Computed values

H-covered AlN(0001)-2×2 with N adatoms, reaction H* + H* → H2(g) (recombinative desorption) at an adatom and the nearest rest atom (N-H and Al-H), 1.00 nm² cell
functional: transition-state theory on rev-vdW-DF2//r²SCAN+rVV10
remark: r2SCAN+rVV10 missed its lab check on barriers
barrier-crossing rate constant at 1100 °C expressed as log10(k/s⁻¹): 3.4
barrier-crossing rate constant at 1350 °C expressed as log10(k/s⁻¹): 5.0
barrier-crossing rate constant at 1600 °C expressed as log10(k/s⁻¹): 6.1

clean (111) surface of silicon in its 2×2 adatom reconstruction, reaction PH3(g) → PH2* + H* (dissociative adsorption; PH2 goes to the Si rest atom and H to the Si adatom) at an adatom and the nearest rest atom (bare Si and bare Si), A = 1.54 nm² per surface cell
functional: transition-state theory on r²SCAN+rVV10
remark: this method missed its lab check on barriers; the path was followed in a higher electronic state; the surface has already gained unpaired spins
log10(k/s⁻¹) from the adsorbed state at 400 °C: 10.5
log10(k/s⁻¹) from the adsorbed state at 600 °C: 10.8
log10(k/s⁻¹) from the adsorbed state at 800 °C: 11.0
log10(k/s⁻¹) from the adsorbed state at 1000 °C: 11.1